Simulation summary

- TaAsP(100) surface [C2/m], d_slab = 4.0 Å: PBEsol average distance from each atom to its closest neighbor 2.502 Å, film thickness t from the outermost nuclear positions 3.132 Å, closest atom–atom distance 2.424 Å
- Cd2As3P [C2]: PET-OMat-S+D3(BJ) (machine-learned potential) isotropic shear modulus μ (Hill approximation) 18.61 GPa, Hill Young's modulus E_H 48.53 GPa, highest Γ-point phonon frequency of the simulation cell 361.8 1/cm, mixing enthalpy with respect to I4122 CdAs2 and I4122 CdP2 10.53 meV/atom, Poisson's ratio ν_H in the Hill approximation 0.304, longitudinal sound velocity v_l (polycrystalline) 3.458 km/s
- GeZrO4(100) surface [Cmmm], d_slab = 9.9 Å: MACE-MPA-0 (machine-learned potential) surface energy γ 0.77 J m⁻²
- α-NaS(10-10) surface, d_slab = 4.4 Å: PET-OMAD-S (machine-learned potential) surface energy γ 0.43 J m⁻²
- Ti4ZrHfN6 [C2/m], point defect Vac_Ti^0 (site 1 of 2), 24 atoms per supercell: PBEsol density of states within about 0.4 eV of the Fermi energy 0.335 states/eV per atom
- RbAgHfTe3 [P21/m], (010) surface, 8.3 Å film: LDA (remark: doubtful: it includes the strain energy of another functional's geometry) surface energy γ 0.46 J m⁻²
- Al2ZnO4 spinel: HSE06@PBE calculated widest band gap in the vicinity of the Fermi level 5.684 eV, calculated energy of the lowest unoccupied state relative to the highest occupied state 5.684 eV
- zinc blende ZnS [F-43m]: PBE unit-cell parameter a 5.440 Å, crystallographic density D_x 4.020 g/cm³, average distance from each atom to its closest neighbor 2.356 Å, closest atom–atom distance 2.356 Å [lab value: a = 5.41 Å (cubic (c-ZnS)), density 4.1 g/cm³ (zinc blende, average for mineral)]
- SnAuNa2 [F-43m], point defect O_i^0, relative to the pure elements, supercell of 32 atoms: PBEsol E_f -1.74 eV
- AlGa5N6(10-10) surface [P31m], d_slab = 14.3 Å: PBEsol+D3(BJ) E_vac − E_CBM 3.71 eV
- In2Ga2AsSb3 [Amm2]: MACE-MPA-0 (machine-learned potential) Debye temperature from elastic constants 209.8 K
- LiBC5 [Amm2]: PET-MAD-S 1.6 (machine-learned potential) volume 8.8 Å3/atom